Formula & Space group & Functional & Result \\
\hline
CSi2 & P3m1 & PET-OMat-S (machine-learned potential) & volume 13 Å3/atom \\
Ba3MgNb2O9 & P-3m1 & LDA & hole effective mass (harmonic mean over directions) 1.208 m_0 \\